When Ti13Mo13Si2C24 (#146) (near configuration) is calculated with r²SCAN+SOC (remark: doubtful: the cells may differ in a second way, such as a distortion that only some of them made, so their differences needn't come from the stated change), the electronic density of states near the Fermi level (within about 0.4 eV) is 0.116 states/eV per atom.